formula; space group; system; method; remark; result
HgTl; Pm-3m; at the r2SCAN equilibrium geometry; PBEsol + Boltzmann transport with a constant mean free path; the same calculation in r2SCAN missed its lab check; ordinary weak-field Hall coefficient at 295 K (negative if electron-like) -2.73 ×10⁻¹⁰ m³/C
beta-Si3N4; P63/m; C on Si's site next to interstitial H, charge 0, spin 1/2, about Cs symmetry, nucleus: C with 3 N at 1.44 to 1.47 Å, part of the defect and with the most spin; DD-PBE0 on HSE06 geometries; this charge is never the stable one; "isotropic ¹³C hyperfine coupling a 244 MHz; axial ¹³C hyperfine coupling b (A∥ = a + 2b) 71.0 MHz; net spin on the atom (in its Voronoi cell) 0.616 electrons"
amorphous InGaZnO4 of low density (5.24 g/cm³); -; "O atom (bonded to 1 In, 1 Ga and 1 Zn; 3.54 Å from the defect) at an O vacancy holding one H (charge -1; as H on metal; the missing O was bonded to 2 Ga and 2 Zn; nearest metals Ga at 1.8 Å, Zn at 2.5 Å, Ga at 2.9 Å, In at 3.3 Å and Zn at 3.5 Å)"; r2SCAN; "such values missed their lab check; a learned potential made the glass; it may ionize in a larger cell; metals trap two of the electrons, and in HSE06 such forms are almost never as stable as charge +1; includes a lasting rearrangement of the glass"; "quadrupole coupling C_Q of ¹⁷O 4.36 MHz; field-gradient asymmetry η 0.23"
gas-phase reaction ZnH(NMe2) → Zn + HNMe2; -; -; ωB97M-V//PBE0-D3(BJ); not checked against measurements; "reaction enthalpy at 298 K -6.8 kJ/mol; Gibbs energy of reaction at 298 K and 1 bar -39 kJ/mol; Gibbs energy of reaction at 500 K and 1 bar -62 kJ/mol; Gibbs energy of reaction at 700 K and 1 bar -83 kJ/mol"
fluorine substituting for oxygen in amorphous indium gallium zinc oxide (In:Ga:Zn = 4:2:3); -; O site, defect-free cell: d(O–Ga) = 1.88 Å, d(O–Zn) = 2.05, 2.06 Å, d(O–In) = 2.41 Å; HSE06; "a learned potential made the glass; not checked against measurements; one site in one model"; transition level below conduction band (+1/-1) -0.61 eV
pristine Cu(111); -; S atom (bonded to 3 Cu of the surface) of adsorbed atomic S, coverage 1.14 × 10¹⁴ cm⁻²; r2SCAN ΔSCF on r2SCAN+rVV10 geometries; not checked against measurements; "core-level S 2p3/2 binding-energy shift (relative to S bonded to 2 H in gaseous H2S, after adding the adsorbate-free surface's work function) -4.70 eV; initial-state part of the S 2p3/2 shift (relative to S bonded to 2 H in gaseous H2S, after adding the adsorbate-free surface's work function) 0.05 eV; final-state (screening) part of the S 2p3/2 shift (relative to S bonded to 2 H in gaseous H2S, after adding the adsorbate-free surface's work function) -4.75 eV"
GaAs; -; F_As defect, charge 0, atom: Ga with 1 F at 2.02 Å and 3 As at 2.41 to 2.49 Å, 2.0 Å from the defect; PBEsol ΔSCF on r2SCAN geometries; "such values missed their lab check, which had only other elements; one k-point can split like atoms by about 0.3 eV"; core-level Ga 2p binding-energy shift (relative to the perfect crystal) 0.45 eV
bare Pt(111); -; one impact of a neutral 6.8 eV Xe atom, incident at 45° from the normal, on a line that passes 0.89 Å from Pt at the top and 1.11 Å from Pt at the top, slab at 0 K, at the moment of the greatest force on the projectile; RPBE on r2SCAN geometries; "not checked against measurements; one trajectory, not a mean"; potential energy (relative to the slab at rest and the projectile far away) 4.17 eV
Hf0.5Zr0.5O2 in the polar orthorhombic Pca2_1 structure with Al replacing 3.12% and Y replacing 3.12% of the cations, charge-balanced by vacancies on 1.56% of the O sites; -; zero stress, single Hf15Zr15AlYO63 SQS, single domain, axis 1 ∥ long axis, axis 3 ∥ P (fluorite reference); r2SCAN+rVV10; not checked against measurements; "piezoelectric constant d33 -2.3 pm/V; piezoelectric constant d31 -3.0 pm/V; piezoelectric constant d32 -2.2 pm/V; piezoelectric constant d15 -2.4 pm/V; piezoelectric constant d24 9.2 pm/V; piezoelectric constant d33,f of a clamped film (along c) -3.86 pm/V"
adsorbate-free Si(001)-(2x1); -; band of the Si-H stretch of SiH bonded to three Si (one mode per cell) at the reacting site after the step SnH4(g) → SnH3* + H* (at the two atoms of one dimer (bare Si and bare Si)), 2.4 nm² surface cell; r2SCAN+rVV10; the product may have lower forms; "harmonic wavenumber 2160 cm-1; anharmonic wavenumber (Morse estimate) 2079 cm-1; harmonic wavenumber with D in place of H 1553 cm-1"
quartz (SiO2); P3221; B_Si defect, q = -1, point group C2; r2SCAN; -; "mean distance from B to 4 O neighbours (for the defect's B) 1.472 Å; net spin moment 0 μB"
conversion of the ring species cyclo[CH2CH2CH2CH2CH2CH2CH2CH]* to cyclo[CH2CH2CH2CH2CH2CH2CHCH]* with release of H* onto Ru(0001); -; -; rev-vdW-DF2; not checked against measurements; reaction energy (each species adsorbed separately) -0.73 eV
gaseous HfCpBr2⁻; -; singlet, anion of: dibromo(cyclopentadienyl)hafnium; ωB97X-D3(BJ); a ground state's spin is unsure; largest Br-Hf-Cp angle 128 degrees
gas-phase ion-pair formation e⁻ + AcOnBu → CH3CH2CH2CH2OCO⁺ + CH3⁻ + e⁻; -; parent molecule: butyl acetate; B2GP-PLYP-D3(BJ)//ωB97X-D3(BJ); not checked against measurements; thermochemical threshold energy at 0 K 10.73 eV
GaN; -; Al_i defect, direction-averaged, q = +3, n_def = 1e20 cm⁻³, carrier-phonon scattering not included; PBEsol (partly with r2SCAN force constants) + T-matrix and Boltzmann transport; "the same calculation in r2SCAN missed its lab check on dopants that give free carriers; the defect's scattering is probably a little low"; lattice thermal conductivity at 300 K (with only the defect's force-constant change, as if it had no mass) 73.6 W/(m K)
pseudomorphic Os film on Au(111); -; -; rev-vdW-DF2; the same calculation in r2SCAN+rVV10 missed its lab check on wetting; "energy per atom to add monolayer 1 from the unstrained bulk metal (negative if it wets) 2.30 eV; energy per atom to add monolayer 2 from the unstrained bulk metal -0.32 eV; energy per atom to add monolayer 3 from the unstrained bulk metal 0.17 eV; change in surface energy from the first monolayer, against the bulk metal 4.98 J/m²; binding energy per atom of the first monolayer against free atoms (positive if bound) 6.41 eV; energy per atom to bury the first monolayer under the substrate's top layer -0.59 eV"
isolated system of one neutral iron atom and one neutral lanthanum atom; -; lowest state found, E(AB) − E(A) − E(B); scalar-relativistic ωB97M-V; not checked against measurements; "interaction energy (0.3 Å apart) 8943.8 eV; interaction energy (0.35 Å apart) 6003.4 eV; interaction energy (0.4 Å apart) 4202.0 eV; interaction energy (0.45 Å apart) 2972.5 eV; interaction energy (0.5 Å apart) 2114.8 eV; interaction energy (0.6 Å apart) 1141.2 eV"
CH3CH2C(O)CCCHCHCH* + O* → CH3CH2C(O)CCCHCHC* + OH* on Mo(321); -; -; r2SCAN+rVV10//rev-vdW-DF2; the same calculation in rev-vdW-DF2 missed its lab check; activation barrier from the separately adsorbed reactants 1.49 eV
the gas-phase ligand exchange SiCl4 + SiH(CH3)3 → SiHCl3 + SiCl(CH3)3; -; -; CCSD(T)//ωB97X-D3(BJ); not checked against measurements; reaction enthalpy at 298 K -27.6 kJ/mol
β-Ga2O3; -; Ba_Ga defect, 4i Wyckoff site, 4 O neighbours, mean distance 1.85 Å; DD-RSH-CAM; "a further charge may be stable; this method missed its lab check"; "highest stable charge 2 e; lowest stable charge -1 e"
the gas-phase dissociative electron attachment e⁻ + Mo(NtBu)(NMe2) → Mo(NtBu)⁻ + NMe2; -; -; PBE0-D3(BJ)//ωB97X-D3(BJ); not checked against measurements; thermochemical threshold energy at 0 K 2.85 eV
additional aluminum atom in the amorphous Sc2O3 matrix; -; in charge state +3, E_F = (E_VBM + E_CBM)/2, averaged over the most favourable site per cell; r2SCAN; "not checked against measurements; a learned potential made the glass; the glass settled further in some cells"; "solution energy (against bulk Al) -4.34 eV; solution energy (against a free Al atom) -7.93 eV"
Σ99 (557)[1-10] symmetric tilt grain boundary in fcc Au; -; -; PBEsol + Landauer transport; "the same calculation in r2SCAN missed its lab check; a lower structure may exist; may depend on the cell's size; the boundary changed form in its last relaxation"; "specific resistance 0.219 fΩ m²; mean electron reflection probability 15.7 %; Landauer conductance per area 0.7138 ×10¹⁵ S/m²"
Br transfer from adsorbed Al(N(CH3)2)2Br to the Al-terminated Al3Ti(110) surface to leave adsorbed Al(N(CH3)2)2; -; -; harmonic transition-state theory on optB88-vdW//rev-vdW-DF2; the same calculation in rev-vdW-DF2 missed its lab check on barriers; "log10 of the forward rate constant in s⁻¹ (200 °C) 9.2; log10 of the forward rate constant in s⁻¹ (300 °C) 9.8; log10 of the forward rate constant in s⁻¹ (400 °C) 10.3; log10 of the backward rate constant in s⁻¹ (300 °C, per site at unit coverages) 11.3; log10 of the reaction probability per collision from the gas (300 °C) 0.0"